## hexagonal Pd3Al2 in P63/mmc, No. 194
r2SCAN meta-GGA results
principal component of the electric field gradient at the palladium site: -9.59 ×10²¹ V/m²
asymmetry parameter of the electric field gradient at Pd: 0.66
abs(C_Q) for Pd: 153 MHz
highest Pd NQR frequency: 42.8 MHz

## Cs2LiF3 in C2/m
r2SCAN meta-GGA results
principal component of the electric field gradient at the lithium site: 0.074 ×10²¹ V/m²
asymmetry parameter of the electric field gradient at Li: 0.36
abs(C_Q) for Li: 0.071 MHz
highest Li NQR frequency: 0.036 MHz